DFT results

Q: What does DFT-r2SCAN give for AgMn(SeO4)2 in P-1?
A: The mean atoms-in-molecules (AIM) basin volume for Ag is 20.3 Å3, the mean atoms-in-molecules (AIM) basin volume for Mn is 7.8 Å3, the mean atoms-in-molecules (AIM) basin volume for Se is 8.0 Å3 and the mean atoms-in-molecules (AIM) basin volume for O is 13.7 Å3.

Q: What does DFT-r2SCAN give for Fe3Pt2 in P4/mmm?
A: The crystallographic density Dx is 13.7 g/cm^3.